Simulation summary

Task: estimate the HSE result for interstitial N in wurtzite GaN (charge 0, spin 1/2, about Cs symmetry, nucleus: Ga with 4 N at 1.92 to 1.95 Å, 4.56 Å from the atom with the most spin, mean of 2 alike) (remark: the isotropic part lacks core polarization).
Answer: principal value of A(⁶⁹Ga) closest to zero 6.95 MHz, middle principal value of A(⁶⁹Ga) by magnitude 6.99 MHz and largest-magnitude principal value of the ⁶⁹Ga hyperfine tensor 10.2 MHz